DFT results

compound, space group, method, result, lab value
Bi3O2S3, I4/mmm, r²SCAN+rVV10, ρ_calc 7.63 g/cm3; energy relative to the most stable decomposition products 31 meV/atom; cohesion energy 3.66 eV atom⁻¹, -
MgAg₃Sn, No. 63, DFT (r2SCAN), ρ_calc 8.10 g/cm3; energy relative to the most stable decomposition products 83 meV/atom; cohesion energy 2.73 eV atom⁻¹; density of states at the Fermi energy 0.28 per eV per atom, -
Th₂C, No. 166, DFT (r2SCAN), ρ_calc 10.57 g/cm3; cohesion energy 6.76 eV atom⁻¹, -
Cu₂BeSiTe₄, No. 82, DFT (r2SCAN), ρ_calc 5.59 g/cm3; energy relative to the most stable decomposition products 8 meV/atom; cohesion energy 3.37 eV atom⁻¹, -
HfGeSe, No. 129, DFT (r2SCAN), ρ_calc 9.72 g/cm3; energy relative to the most stable decomposition products -27 meV/atom; density of states at the Fermi energy 0.11 per eV per atom, "density 9.8 g/cm³ (tetragonal, X-ray density from lattice parameters)"
Ag2ZnSnS4, I-42m, r²SCAN+rVV10, ρ_calc 4.86 g/cm3; energy relative to the most stable decomposition products 27 meV/atom; cohesion energy 3.42 eV atom⁻¹, "Ag2ZnSnS4 (pirquitasite, I-4): density 4.822 g/cm³ (X-ray density, natural mineral)"
In2GeS, I-42d, r²SCAN+rVV10, ρ_calc 5.06 g/cm3; energy relative to the most stable decomposition products 32 meV/atom; cohesion energy 3.42 eV atom⁻¹, -
BaBi₂, No. 11, r²SCAN+rVV10, ρ_calc 8.22 g/cm3; energy relative to the most stable decomposition products -19 meV/atom; cohesion energy 3.26 eV atom⁻¹; density of states at the Fermi energy 0.12 per eV per atom, -
Y₄RuCd, No. 216, DFT (r2SCAN), ρ_calc 5.98 g/cm3; energy relative to the most stable decomposition products 1 meV/atom; cohesion energy 4.30 eV atom⁻¹; density of states at the Fermi energy 0.85 per eV per atom, -
Er₄GeS₂, No. 63, DFT (r2SCAN), ρ_calc 8.42 g/cm3; energy relative to the most stable decomposition products 44 meV/atom; density of states at the Fermi energy 0.57 per eV per atom, -
CaFe4Al8, I4/mmm, DFT (r2SCAN), ρ_calc 4.13 g/cm3; energy relative to the most stable decomposition products -25 meV/atom; cohesion energy 4.11 eV atom⁻¹; density of states at the Fermi energy 0.46 per eV per atom, -
HfSnO₄, No. 13, r²SCAN+U, ρ_calc 8.27 g/cm3; energy relative to the most stable decomposition products 29 meV/atom, -